Simulation summary

Compound  Space group  Case  Functional  Remark  Result
Co3GdB2 (10-11) surface  #191  -  RPBE  -  RPBE-calculated oxygen adsorption energy ΔE_O* -2.191 eV
Ta4MoC4  I4/m  (001) surface  RPBE  -  RPBE-calculated oxygen adsorption energy ΔE_O* -0.87 eV; RPBE-calculated carbon adsorption energy ΔE_C* 0.71 eV; RPBE adsorption energy difference E_ads(C) − E_ads(O) 1.59 eV
Mn5B3  I4/mcm  (001) surface  RPBE  -  RPBE-calculated oxygen adsorption energy ΔE_O* -0.94 eV; RPBE-calculated adsorption energy E_ads for CO -1.72 eV; RPBE ΔΔE_ads (O − CO) 0.78 eV
CuTlSe2  #122  -  RPBE  relaxed again to a volume 9% larger than its try's  RPBE-calculated oxygen adsorption energy ΔE_O* 1.92 eV; RPBE-calculated adsorption energy E_ads for OH 0.82 eV; RPBE ΔΔE_ads (O − OH) 1.11 eV
PdPtTe3  R-3m  (0001) surface  RPBE  -  RPBE-calculated oxygen adsorption energy ΔE_O* 2.299 eV; RPBE-calculated adsorption energy E_ads for OOH 4.57 eV; RPBE ΔΔE_ads (O − OOH) -2.27 eV
AlLi6 (0001) surface  #166  -  RPBE  -  RPBE-calculated oxygen adsorption energy ΔE_O* -2.13 eV; RPBE-calculated adsorption energy E_ads for CO -0.85 eV; RPBE ΔΔE_ads (O − CO) -1.28 eV
Ta4CoBe  P4/mcc  (211) surface  RPBE  -  RPBE-calculated oxygen adsorption energy ΔE_O* -2.503 eV
SnCd2Rh3 (010) surface  #65  -  RPBE  -  RPBE-calculated oxygen adsorption energy ΔE_O* 1.38 eV; RPBE-calculated adsorption energy E_ads for CO -1.65 eV; RPBE ΔΔE_ads (O − CO) 3.023 eV
LuPtP  P-6m2  (10-11) surface  RPBE  -  RPBE-calculated oxygen adsorption energy ΔE_O* -0.79 eV; RPBE-calculated carbon adsorption energy ΔE_C* 2.84 eV; RPBE adsorption energy difference E_ads(C) − E_ads(O) 3.625 eV
Cu2TlO2 (110) surface  #74  -  RPBE  relaxed again to a b axis 6% longer than its try's  RPBE-calculated oxygen adsorption energy ΔE_O* 1.78 eV; RPBE-calculated chlorine adsorption energy ΔE_Cl* -0.54 eV; RPBE adsorption energy difference E_ads(O) − E_ads(Cl) 2.32 eV
Pd4Fe3 (31-1) surface  #12  -  RPBE  -  RPBE-calculated oxygen adsorption energy ΔE_O* 0.105 eV
PbFe6Ge (001) surface  #123  -  RPBE  -  RPBE-calculated oxygen adsorption energy ΔE_O* -0.768 eV
1T-PdSe2 (0001) surface  -  -  RPBE  -  RPBE-calculated oxygen adsorption energy ΔE_O* 2.288 eV; RPBE-calculated adsorption energy E_ads for OOH 4.81 eV; RPBE ΔΔE_ads (O − OOH) -2.52 eV
Fe2Si (11-20) surface  #164  slab: large  RPBE  -  RPBE-calculated oxygen adsorption energy ΔE_O* -0.385 eV
Zr3InN2 (10-10) surface  #194  -  RPBE  -  RPBE-calculated oxygen adsorption energy ΔE_O* -1.87 eV
GaFe3Si2 (100) surface  #19  slab: large  RPBE  -  RPBE-calculated oxygen adsorption energy ΔE_O* -0.417 eV
NbZrB2 (111) surface  #38  slab: large  RPBE  -  RPBE-calculated oxygen adsorption energy ΔE_O* -2.055 eV
LaPd2Ga  Pnma  (101) surface  RPBE  -  RPBE-calculated oxygen adsorption energy ΔE_O* -1.02 eV
CoMnP2 (102) surface  #26  slab: large  RPBE  -  RPBE-calculated oxygen adsorption energy ΔE_O* 0.02 eV
Hf3CaN4 (0001) surface  #194  -  RPBE  -  RPBE-calculated oxygen adsorption energy ΔE_O* -1.56 eV
LaThN2  R-3m  (10-14) surface  RPBE  -  RPBE-calculated oxygen adsorption energy ΔE_O* -1.348 eV
AlPdCa (100) surface  #57  -  RPBE  -  RPBE-calculated oxygen adsorption energy ΔE_O* -1.16 eV
spinel Rh2CuS4 (100) surface  #227  -  RPBE  -  RPBE-calculated oxygen adsorption energy ΔE_O* 1.308 eV; RPBE-calculated adsorption energy E_ads for OOH 4.11 eV; RPBE ΔΔE_ads (O − OOH) -2.80 eV
VHfGe (001) surface  #139  -  RPBE  -  RPBE-calculated oxygen adsorption energy ΔE_O* -1.757 eV
Co3Sc2Si5 (001) surface  #15  -  RPBE  -  RPBE-calculated oxygen adsorption energy ΔE_O* -0.96 eV; RPBE-calculated carbon adsorption energy ΔE_C* 1.78 eV; RPBE adsorption energy difference E_ads(C) − E_ads(O) 2.746 eV
TaFePd6  P4/mmm  (001) surface, slab: large  RPBE  -  RPBE-calculated oxygen adsorption energy ΔE_O* -0.07 eV; RPBE-calculated adsorption energy E_ads for CO -1.09 eV; RPBE ΔΔE_ads (O − CO) 1.017 eV
SnPd3Ba (112) surface  #107  slab: large  RPBE  relaxed again to a volume 8% larger than its try's  RPBE-calculated oxygen adsorption energy ΔE_O* 0.51 eV; RPBE-calculated adsorption energy E_ads for OH -0.35 eV; RPBE ΔΔE_ads (O − OH) 0.86 eV
CuNbSi (210) surface  #62  slab: large  RPBE  -  RPBE-calculated oxygen adsorption energy ΔE_O* -1.057 eV
CuMnBaAs2 (001) surface  #119  -  RPBE  -  RPBE-calculated oxygen adsorption energy ΔE_O* 0.171 eV; RPBE-calculated adsorption energy E_ads for OOH 2.45 eV; RPBE ΔΔE_ads (O − OOH) -2.28 eV
Th2Zn17-type Co17Th2 (10-11) surface  -  -  RPBE  -  RPBE-calculated oxygen adsorption energy ΔE_O* -1.325 eV
rock-salt HfC  Fm-3m  (100) surface  RPBE  -  RPBE-calculated oxygen adsorption energy ΔE_O* 0.126 eV
RhNiAs (111) surface  #129  -  RPBE  -  RPBE-calculated oxygen adsorption energy ΔE_O* 0.82 eV; RPBE-calculated adsorption energy E_ads for CO -1.52 eV; RPBE ΔΔE_ads (O − CO) 2.34 eV